DFT results

low-cristobalite SiO$_{2}$(101) carrying 4.9 single (Q³) SiOH groups per 100 Å², reaction O-Ge(OMe)3* + Se(SiMe3)2 → O-Ge(OMe)2(Se(SiMe3))* + SiMe3(OMe) (ligand swap with a co-reactant; following O-H* + Ge(OMe)4 → O-Ge(OMe)3* + MeOH; the grafted Ge is bonded to one O of the surface), simulation cell of area 1.63 nm² by r²SCAN+rVV10 (remark: charges from the smooth valence density) -> net Bader charge of the reacting Ge at the TS 2.23 e, net Bader charge of the reacting O at the TS -1.27 e, net Bader charge of the reacting Se at the TS -0.93 e, net Bader charge of the reacting Si at the TS 2.71 e